DFT results

[r2SCAN meta-GGA] chalcopyrite BeSiN2 (space group I-42d), -1% biaxial strain in the (110) plane: strain-induced change in total energy = 3.353 meV/atom, direction-averaged in-plane stress σip (positive for tension) = -6.112 GPa
[MACE-MPA-0 (machine-learned potential)] Mn2CoGa (space group P4mm, No. 99), in the Mn2CoAl lattice (remark: without LO-TO splitting): highest optical phonon frequency at Γ = 224 1/cm
[r2SCAN meta-GGA] Rh6Cu3Sn2Si (space group Immm): formation enthalpy = -0.44 eV atom⁻¹
[r2SCAN+rVV10] cobalt(III) bromide (space group C2/m, No. 12), in the IrBr3 lattice: lowest optical-branch frequency at the BZ center (negative for an imaginary mode) = 77.80 1/cm